DFT results

According to PET-MAD-S 1.6 (machine-learned potential), hexagonal Mg3Y3RhAgCu [No. 174] (remark: without LO-TO splitting) has a highest Γ-point phonon frequency of 251 cm^-1.

According to DFT (PBEsol), tetragonal Gd4BiSbN4 [No. 123] (remark: without LO-TO splitting) has a highest Γ-point phonon frequency of 534 cm^-1.